[PBEsol+DMFT] Ti2C [I4_1/amd, tetragonal]: calculated E_g = 0.0 eV
[DFT-r2SCAN] BiSbNb2O8 [Cm, monoclinic], 1:1 superlattice: ΔH_f = -2.3 eV atom⁻¹
[LMBJ] Be4IrAl [F-43m]: effective mass of electrons = 0.21 m0
[DFT (LDA)] Sc2GeTe [R-3m, rhombohedral]: density of states within about 0.4 eV of the Fermi energy = 0.256 states/eV per atom